Formula & Space group & Theory & Result \\
\hline
Zr5Al & Cmmm & DFT (r2SCAN) & density 6.121 g/cc; mean nearest-neighbor separation 3.098 angstrom; lattice parameter along the a axis 4.426 angstrom; b-axis lattice constant 13.44 angstrom; length of lattice vector c 4.407 angstrom; average first-shell bond length around the Zr site 3.300 angstrom \\
BiAgCaSr & F$\bar{4}$3m & DFT (r2SCAN) & density 6.121 g/cc; mean nearest-neighbor separation 3.396 angstrom; lattice parameter along the a axis 7.843 angstrom; avg. NN distance at the Bi site (8 neighbors) 3.396 angstrom \\